formula & space group & case & method & remark & formation energy [eV] \\
\hline
CdZn3S2Se2 & R3m & neutral Cd vacancy, 32-atom cell, from the pure elements & r2SCAN+D4 & doubtful & 3.99 \\
ordered PbZr$_{0.5}$Ti$_{0.5}$O$_{3}$ & P4mm & neutral interstitial lithium atom, 30-atom supercell, referenced to the pure elements & LAK & doubtful: it includes the strain energy of another functional's geometry & 0.23 \\
ZnIn$_{2}$SnO$_{6}$ & R3 & neutral interstitial indium, 40-atom supercell, referenced to the pure elements & r2SCAN & doubtful & 5.10 \\
Be$_{12}$Nb & I4/mmm & neutral niobium-on-beryllium antisite defect (12-fold site), niobium-rich, 52 atoms/cell & r2SCAN & - & 3.94 \\
La$_{2}$ScPt$_{4}$Al$_{3}$ & P-4m2 & neutral platinum vacancy (site 1 of 3), 30-atom supercell, referenced to the pure elements & PET-OMAD-S (machine-learned potential) & - & 1.94 \\
SrAu2Al2 & P4/nmm & neutral Sr vacancy, 40-atom cell, from the pure elements & PBEsol & - & 3.46 \\
Fe10GaAl5 & C2 & neutral Fe-on-Al antisite (next to 10 Fe), 32-atom cell, from the pure elements & HSE06 & doubtful: it includes the strain energy of another functional's geometry & -0.57 \\
anti-K2NiF4-type K$_{4}$OBr$_{2}$ & - & neutral interstitial hydrogen atom, 35-atom supercell, referenced to the pure elements & r2SCAN+rVV10 & - & 0.21 \\
ordered In$_{0.5}$Ga$_{0.5}$As & Pmm2 & neutral indium-on-arsenic antisite defect (next to 4 Ga), 24-atom supercell, referenced to the pure elements & optB88-vdW & doubtful: it includes the strain energy of another functional's geometry & 2.17 \\
Zr$_{2}$Ir$_{3}$PtSi$_{4}$ & P-4m2 & neutral zirconium-on-iridium antisite defect (4-fold site), 40-atom supercell, referenced to the pure elements & mBEEF & doubtful: it includes the strain energy of another functional's geometry & 1.34 \\
Ca$_{3}$Mg$_{8}$La & R3m & neutral magnesium-on-lanthanum antisite defect, 48-atom supercell, referenced to the pure elements & optB88-vdW & doubtful: it includes the strain energy of another functional's geometry & 0.52 \\
Hf6TiC5N2 & Cm & neutral C vacancy (site 1 of 5), 42-atom cell, from the pure elements & r2SCAN & - & 1.56 \\
La$_{5}$Pb$_{3}$S & P6$_{3}$/mcm & neutral interstitial nitrogen atom, 36-atom supercell, referenced to the pure elements & PBEsol & - & -1.11 \\
ordered Ge$_{0.1875}$Si$_{0.8125}$ & Pmm2 & neutral silicon-on-germanium antisite defect (site 3 of 3), germanium-rich, 32 atoms/cell & mBEEF & doubtful: it includes the strain energy of another functional's geometry & -0.03 \\
BiSb$_{2}$Te$_{4}$ & R-3m & neutral tellurium vacancy (6-fold site), 28-atom supercell, referenced to the pure elements & vdW-DF2 & doubtful: it includes the strain energy of another functional's geometry & -1.03 \\
Mg$_{3}$ScZn$_{8}$ & P3m1 & neutral magnesium-on-zinc antisite defect (site 2 of 4), 36-atom supercell, referenced to the pure elements & PBEsol & - & 0.66 \\
Ba$_{2}$GaTe$_{4}$ & P2$_{1}$/m & neutral interstitial hydrogen atom, 28-atom supercell, referenced to the pure elements & r2SCAN+D3(BJ)-ATM & doubtful: it includes the strain energy of another functional's geometry & 1.06 \\
Al & Fm-3m & neutral N interstitial, 27-atom cell, from the pure elements & MACE-MPA-0 (machine-learned potential) & - & -1.11 \\
Sc2InAlN4 & Cmmm & neutral Al-on-In antisite, 48-atom cell, from the pure elements & PBEsol & - & -2.48 \\
MgCdZnO3 & C2/m & neutral Cd-on-Zn antisite, 36-atom cell, from the pure elements & r2SCAN & - & 1.01 \\
Na$_{2}$In$_{2}$GeSe$_{6}$ & Cc & neutral sodium-on-indium antisite defect (site 2 of 2), 44-atom supercell, referenced to the pure elements & BEEF-vdW & doubtful: it includes the strain energy of another functional's geometry & 1.76 \\
Fr$_{2}$NiCl$_{6}$ & Fm-3m & neutral chlorine-on-nickel antisite defect, 36-atom supercell, referenced to the pure elements & rMS-RPBEl & doubtful: it includes the strain energy of another functional's geometry & 5.96 \\
Y$_{2}$ZnAl & Amm2 & neutral interstitial yttrium, 24-atom supercell, referenced to the pure elements & HSE06 & doubtful: it includes the strain energy of another functional's geometry & 2.66 \\
Co$_{2}$NiCu & P3m1 & neutral copper vacancy, 36-atom supercell, referenced to the pure elements & MACE-MPA-0 (machine-learned potential) & - & 1.23 \\